Simulation summary

Crystal  Symmetry  System  Functional  Cell volume per atom [Å³ per atom]
La4SiGeS2  I-4m2, no. 119  -  HSE  28.0
Ti6InGe  P-6m2  -  MS2  16.8
Rb2LiOCl  P4/mmm, no. 123  -  MS0  24.1
Au2ZrP2  P-3m1, no. 164  -  HSE12s+SOC  18.1
KGaC  P63/mmc, no. 194  -  GGA-PBEsol  17.7
hexagonal MnCoGe  -  -  vdW-DF-cx  11.8
Hg2Ge2P3Sb  C2  -  LDA  23.4
Pd3S2  R32, no. 155  -  LDA  16.2
Al3B2As4Sb  R3m, no. 160  -  MACE-MPA-0 (machine-learned potential)  20.6
HHgCl3  P-1  -  HSE06+D3  27.2
SrPtNi  Imma  -  r²SCAN  18.3
Li2MgHgF6  R3, no. 146  +2% uniaxial strain parallel to [0001]  MACE-MPA-0 (machine-learned potential)  12.1